Simulation summary

crystal	space group	system	method	remark	result
diamond-cubic Ge	-	Li interstitial, in the lowest-energy configuration along its migration path	HSE06	the same calculation in r2SCAN missed its lab check	elastic dipole P at charge +1, Fermi level at the valence band maximum, with P<sub>ij</sub> = P δ<sub>ij</sub> (positive for expansion of the host) 3.8 eV
reaction Al(C2H5)* + H* → Al* + C2H6* on Al-terminated γ-TiAl(110)	-	-	optB88-vdW//rev-vdW-DF2	the same calculation in rev-vdW-DF2 missed its lab check	E<sub>a</sub> relative to separately adsorbed reactants 2.17 eV
amorphous In-Ga-Zn oxide (In:Ga:Zn = 2:1:1)	-	O atom (bonded to 2 In and 1 Ga; to 2 In, 1 Ga and 1 Zn without the defect; 3.15 Å from the defect) at interstitial H (charge -1; as a hydroxyl; nearest metals In at 2.6 Å, In at 2.7 Å, Zn at 2.8 Å, Ga at 2.8 Å and Zn at 3.2 Å)	HSE06 on r2SCAN geometries	such values missed their lab check; a learned potential made the glass; it may ionize in a larger cell; metals trap two of the electrons, and in HSE06 such forms are almost never as stable as charge +1; the sign means little, as η is near 1	¹⁷O NMR quadrupolar coupling parameter C_Q -4.40 MHz
quartz (SiO<sub>2</sub>)	P3<sub>2</sub>21, No. 154	Ir at the Si position, charge 0, spin 3/2, about C1 symmetry, nucleus: O with 2 Si at 1.61 Å, 3.57 Å from the atom with the most spin	DD-PBE0 on HSE06 geometries	-	¹⁷O isotropic hyperfine coupling constant -1.38 MHz; uniaxial hyperfine constant b of the oxygen-17 nucleus (A∥ = a + 2b) -0.35 MHz; C<sub>Q</sub>(¹⁷O) -5.76 MHz; site spin magnetisation (Voronoi-cell integration) 0.003 electrons
(2×1)-reconstructed Si(001) with all other surface sites left bare	-	band of the bend of SiH bonded to Ge and two Si (mixed with the bend of SiH bonded to three Si; the higher in wavenumber of 2 such; one mode per cell) at the reacting site after the step SiH2* → SiH* + H* (bridging neighbouring atoms of two dimers in one row (Si and Ge)), computational cell 2.4 nm² in area	r2SCAN+rVV10	the product may have lower forms	vibrational frequency in the harmonic approximation 628 cm-1; harmonic wavenumber after deuteration (H → D) 476 cm-1
antipolar Pbca-ZrO<sub>2</sub> with 6.25% of the host cations replaced by cerium	-	-3% biaxial strain relative to the polar phase's (001) plane, lowest-energy orientation for this phase, one Zr<sub>30</sub>Ce<sub>2</sub>O<sub>64</sub> SQS cell	LDA	not checked against measurements	minimum pseudocubic lattice parameter 4.892 Å; intermediate pseudo-cubic cell parameter 5.072 Å; longest pseudocubic lattice constant 5.277 Å
polar o-phase (Pca21) HfO<sub>2</sub> (011) film with 12 layers of metal ions and vacuum on both sides	-	P<sub>s</sub> along c, 1 × (F⁻ adsorbed on the + face, F replacing O on the − face) per cell of area 37 Å²	one-shot HSE06 on r2SCAN+rVV10 orbitals and geometries	this method missed its lab check; the k-mesh can miss a band edge	bulk-based ionization potential (IP) of the positive polar face 9.57 eV; IP (bulk VBM, P⁻ surface) 7.31 eV
pristine InP(110)	-	F atom (bonded to In of the surface) of reacted XeF2 (split into Xe (with no bond to the surface), F (on P) and F (on In)), θ = 0.68 nm⁻²	PBEsol ΔSCF on r2SCAN+rVV10 geometries	not checked against measurements; other products may be lower	F 1s binding energy shift relative to F bonded to Xe in gas-phase XeF<sub>2</sub> -3.94 eV
Sc-doped polar orthorhombic (Pca2_1) ZrO<sub>2</sub> with Sc on 6.25% of cation sites, compensating vacancies on 1.56% and uncompensated vacancies on 1.56% of the O sites	-	stress-free, Zr<sub>30</sub>Sc<sub>2</sub>O<sub>62</sub> SQS supercell, one configuration	LDA	not checked against measurements	VRH bulk modulus 219 GPa; Hill-averaged shear modulus 100 GPa
atomic B adsorbed on Si-terminated PtSi(011) (axes b < a < c)	-	-	rev-vdW-DF2	this method missed its lab check	formation energy (reference species: BH<sub>3</sub>(g), H<sub>2</sub>(g)) 0.34 eV
wurtzite ZnO	P63mc	C on O's site, neutral, 2 unpaired electrons, 1e20 defects/cm³	r2SCAN + T-matrix and Boltzmann transport	this method missed its lab check; leaves out scattering by the defect's spin or reorientation; the change in the bonds probably reaches beyond the atoms calculated	mean phonon relaxation rate due to defect scattering at 1.5 THz 7.8 ns⁻¹; mean phonon relaxation rate due to defect scattering at 2 THz 22 ns⁻¹; mean phonon relaxation rate due to defect scattering at 3 THz 25 ns⁻¹; mean phonon relaxation rate due to defect scattering at 4 THz 18 ns⁻¹
Y3WB7	Cmcm	r2SCAN structure, axes a < c < b	LAK	-	average carrier speed at the Fermi level 3.52 ×10⁵ m/s
the aqueous conversion of [Ga(HS)(H2O)5]²⁺ (octahedral, singlet) to [Ga(HS)(H2O)4]²⁺ (trigonal bipyramidal, singlet)	-	balanced by liquid water; ligand, in any protonation state: sulfide	ωB97M-V/SMD//B3LYP-D4 with no outer waters	not checked against measurements	standard Gibbs energy change at 25 °C 19.5 kJ mol⁻¹
gas-phase dissociative ionization e⁻ + GaMe(NMe3) → GaMe⁺ + NMe3 + 2 e⁻	-	-	B2GP-PLYP-D3(BJ)//ωB97X-D3(BJ)	not checked against measurements	thermodynamic threshold energy at 0 K 8.28 eV
Nb-doped ZnO (P63mc, 2.78% of Zn sites substituted, 1.2×10²¹ cm⁻³)	-	periodic array of neutral dopants, at the undoped r2SCAN lattice, site symmetry m, no spin-orbit coupling	LAK on r2SCAN geometries	the same calculation in HSE06 missed its lab check; another form is close in energy, and other methods may prefer it	computed bandgap shift upon doping, measured between the host-like band edges 0.034 eV
amorphous-phase InGaZnO<sub>4</sub>	-	In atom (neighbours O at 2.11, 2.14, 2.15, 2.15, 2.18 and 2.34 Å; nearest metal Ga at 3.07 Å; 4.5 Å from the defect) at interstitial H (charge 0; as H on metal; nearest metals Zn at 1.7 Å, In at 2.1 Å, In at 2.7 Å, In at 3.1 Å and Ga at 3.3 Å)	LAK on r2SCAN geometries	a learned potential made the glass; the structure isn't a minimum in HSE06; the isotropic part lacks core polarization; this form is never the stable one in HSE06	isotropic hyperfine constant A<sub>iso</sub> of ¹¹⁵In -45.2 MHz; smallest-magnitude eigenvalue of the In-115 hyperfine matrix -34.4 MHz; principal ¹¹⁵In hyperfine coupling constant of intermediate magnitude -50.5 MHz; largest-magnitude principal value of the ¹¹⁵In hyperfine tensor -50.7 MHz